diamond (carbon), point defect Ba_C, charge -2, no free-carrier scattering, 1e20 defects/cm³ by PBEsol (partly with r2SCAN force constants) + T-matrix and Boltzmann transport (remark: the same calculation in r2SCAN missed its lab check on dopants that give free carriers; from a small supercell, whose images affect the defect strongly) -> lattice thermal conductivity at 200 K 484 W/(m K), lattice thermal conductivity at 400 K 361 W/(m K), lattice thermal conductivity at 600 K 330 W/(m K)
wurtzite beryllia (P6_3mc), point defect Ga_Be, charge -1, no free-carrier scattering, 1e20 defects/cm³, averaged over directions by r2SCAN + T-matrix and Boltzmann transport (remark: this method missed its lab check on dopants that give free carriers; the defect's scattering is probably a little low) -> lattice thermal conductivity at 200 K 126 W/(m K), lattice thermal conductivity at 400 K 95.6 W/(m K), lattice thermal conductivity at 600 K 74.6 W/(m K)
rutile stannic oxide (P4_2/mnm), point defect Se_O, neutral, Se relaxed off the site, 1e20 defects/cm³, averaged over directions by r2SCAN + T-matrix and Boltzmann transport (remark: this method missed its lab check) -> lattice thermal conductivity at 200 K 46.5 W/(m K), lattice thermal conductivity at 400 K 24.6 W/(m K), lattice thermal conductivity at 600 K 16.9 W/(m K)
monoclinic gallium(III) oxide, point defect Fe_Ga, octahedral Ga site, charge +1, 2 unpaired electrons, no free-carrier scattering, 1e20 defects/cm³, averaged over directions by PBEsol (partly with r2SCAN force constants) + T-matrix and Boltzmann transport (remark: the same calculation in r2SCAN missed its lab check on dopants that give free carriers; the defect's scattering is probably a little low; leaves out scattering by the defect's spin or reorientation; the change in the bonds probably reaches beyond the atoms calculated; sensitive to a small gap between the defect's levels) -> lattice thermal conductivity at 200 K 26.1 W/(m K), lattice thermal conductivity at 400 K 11.7 W/(m K), lattice thermal conductivity at 600 K 7.63 W/(m K)
c-boron nitride, point defect Co_B, neutral, 2 unpaired electrons, 1e20 defects/cm³ by HSE06 (partly with r2SCAN force constants) + T-matrix and Boltzmann transport (remark: the same calculation in r2SCAN missed its lab check; leaves out scattering by the defect's spin or reorientation; rough, as its electronic state depends on the k-points; the force constants are rough) -> lattice thermal conductivity at 200 K 386 W/(m K), lattice thermal conductivity at 400 K 255 W/(m K), lattice thermal conductivity at 600 K 231 W/(m K)
monoclinic ZrO2 (P21/c), interstitial Fe, charge +3, 3 unpaired electrons, no free-carrier scattering, 1e20 defects/cm³, averaged over directions by PBEsol (partly with r2SCAN force constants) + T-matrix and Boltzmann transport (remark: the same calculation in r2SCAN missed its lab check on dopants that give free carriers; the defect's scattering is probably a little low; leaves out scattering by the defect's spin or reorientation; the host's anharmonic force constants fit less well than usual) -> lattice thermal conductivity at 200 K 12.6 W/(m K), lattice thermal conductivity at 400 K 6.82 W/(m K), lattice thermal conductivity at 600 K 4.91 W/(m K)